DFT results

According to PBEsol, TaNb3Co8Al4 (space group Pm-3m) has a mixing enthalpy with respect to Fm-3m NbCo2Al and Fm-3m TaCo2Al of -0.209 meV/atom.

At the PBEsol level, Ta3NbCo8Al4 (space group Pm-3m) shows a mixing enthalpy with respect to Fm-3m NbCo2Al and Fm-3m TaCo2Al of -0.200 meV/atom.

At the MACE-MPA-0 (machine-learned potential) level, TaNbCo4Al2 (space group P4/mmm) shows a mixing enthalpy with respect to Fm-3m NbCo2Al and Fm-3m TaCo2Al of -1.596 meV/atom.